Computed values

compound & space group & method & energy of mixing from FeSi and FeGe in the Pm-3m structure [meV/atom] \\
\hline
Fe$_{2}$SiGe & P4/mmm, No. 123 & SCAN & 41.23 \\